{"formula": "SnCdSe2", "case": "sheet", "xc": "DFT-r2SCAN", "remark": "doubtful", "electron affinity [eV]": 4.0}
{"formula": "MoTi4C5", "sg": "R-3m, #166", "case": "uniaxial [0001] strain of +1%", "xc": "PET-MAD-S 1.6 (machine-learned potential)", "volume [Å³ per atom]": 10}